First-principles data

compound & symmetry & method & result \\
\hline
Sn$_2$Hg$_3$K$_2$ & R-3m, #166 & r²SCAN+rVV10 & bulk modulus B 13 GPa \\
Cd4SiAs2Te3 & C2 & r²SCAN+rVV10 & density ρ 5.61 g/cm^3; formation energy with respect to competing phases 75 meV per atom; E$_{coh}$ 2.68 eV/atom \\